erbium-doped wurtzite GaN (33.3% of cation sites) (stress-free, one quasi-random Ga32Er16N48 cell, single domain) was studied in DFT-LDA (remark: the same calculation in r2SCAN+rVV10 missed its lab check), where its d33 equals 16.5 pm/V, its d31 equals -7.0 pm/V, its d15 equals -5.2 pm/V and its effective d33,f of a film clamped by its substrate, along c equals 8.53 pm/V. Within r²SCAN, polar Pca2₁ Hf0.5Zr0.5O2 with cation-site fractions of 6.25% Ba and 12.5% Ta (stress-free, one quasi-random Hf13Zr13Ta4Ba2O64 cell, single domain, axis 1 the long one and 3 along the polarization as counted from fluorite) (remark: not checked against measurements) is found to have a d33 of -2.0 pm/V, a d31 of -8.5 pm/V, a d32 of -3.7 pm/V, a d15 of -5.9 pm/V, a d24 of 6.3 pm/V and an effective d33,f of a film clamped by its substrate, along c of -5.13 pm/V. Within DFT-LDA, layered Al-doped Pca2₁ HfO2, Al on 12.5% of cation sites filling adjacent cation planes ⊥ b in turn, with compensating vacancies on 3.12% of O sites (stress-free, Hf28Al4O62 cell, single domain, axis 1 the long one and 3 along the polarization as counted from fluorite) (remark: not checked against measurements) is found to have a d33 of -3.1 pm/V, a d31 of -1.2 pm/V, a d32 of -1.6 pm/V, a d15 of -1.9 pm/V, a d24 of 5.9 pm/V and an effective d33,f of a film clamped by its substrate, along c of -4.12 pm/V. Within GGA-PBEsol, HfO2:Fe (Pca2₁, 12.5% cation-site substitution, 3.12% of O sites vacant for charge balance) (stress-free, one quasi-random Hf28Fe4O62 cell, single domain, axis 1 the long one and 3 along the polarization as counted from fluorite) (remark: not checked against measurements; the gap is narrow, which makes responses unsure) is found to have a d33 of -1.7 pm/V, a d31 of -3.7 pm/V, a d32 of -2.5 pm/V, a d15 of -2.5 pm/V, a d24 of 6.3 pm/V and an effective d33,f of a film clamped by its substrate, along c of -3.47 pm/V. Within HSE, polar o-phase Hf0.5Zr0.5O2 (Pca2_1) doped with Sc on 6.25% of cation sites, with 1.56% of the O sites vacant for charge compensation and a further 1.56% vacant uncompensated (stress-free, one quasi-random Hf15Zr15Sc2O62 cell, single domain, axis 1 the long one and 3 along the polarization as counted from fluorite) (remark: not checked against measurements) is found to have a d33 of -1.8 pm/V, a d31 of -3.6 pm/V, a d32 of -1.8 pm/V, a d15 of -3.7 pm/V, a d24 of 6.0 pm/V and an effective d33,f of a film clamped by its substrate, along c of -3.32 pm/V. Hf0.5Zr0.5O2:Lu (Pca2₁, 6.25% cation-site substitution, 1.56% of O sites vacant for charge balance) (stress-free, one quasi-random Hf15Zr15Lu2O63 cell, single domain, axis 1 the long one and 3 along the polarization as counted from fluorite) was studied in r²SCAN (remark: not checked against measurements), where its d33 equals -1.5 pm/V, its d31 equals -2.8 pm/V, its d32 equals -2.3 pm/V, its d15 equals -2.9 pm/V, its d24 equals 7.6 pm/V and its effective d33,f of a film clamped by its substrate, along c equals -3.06 pm/V. Within DFT-LDA, wurtzite-structure AlN containing 8.33 at.% zinc and 4.17 at.% vanadium relative to total cations (stress-free, one quasi-random Al42Zn4V2N48 cell, single domain) (remark: the same calculation in r2SCAN+rVV10 missed its lab check) is found to have a d33 of 6.3 pm/V, a d31 of -2.6 pm/V, a d15 of -3.1 pm/V and an effective d33,f of a film clamped by its substrate, along c of 4.51 pm/V. polar Pca2₁ ZrO2 with cation-site fractions of 3.12% Zn and 3.12% Mo (stress-free, one quasi-random Zr30ZnMoO64 cell, single domain, axis 1 the long one and 3 along the polarization as counted from fluorite) was studied in r²SCAN (remark: not checked against measurements), where its d33 equals -2.9 pm/V, its d31 equals -12.1 pm/V, its d32 equals -3.9 pm/V, its d15 equals -6.7 pm/V, its d24 equals 8.3 pm/V and its effective d33,f of a film clamped by its substrate, along c equals -6.23 pm/V.